According to DFT-PBEsol, cubic NaTaO3 (Pm-3m) (remark: doubtful) has an electron effective mass m* of 0.40 m0.
At the DFT-r2SCAN level, tetragonal Ac2ZnO4 (I4/mmm, #139) ((001) plane strained biaxially by +1%, remaining dimensions unchanged) shows an electron effective mass m* of 0.50 m0.